Q: What does LAK on r²SCAN geometries give for a Ga atom (bonded to 4 O; 3.02 Å from the defect) at an O vacancy holding one H (charge +1; as H on metal; the missing O was bonded to 2 In and 1 Ga; nearest metals Ga at 1.7 Å, In at 2.2 Å, In at 2.3 Å, Ga at 3.0 Å and Zn at 3.1 Å) in low-density non-crystalline InGaZnO4 (mass density 4.75 g/cm³) (remark: such values missed their lab check; a learned potential made the glass)?
A: The NQCC C_Q for Ga-71 is 15.8 MHz.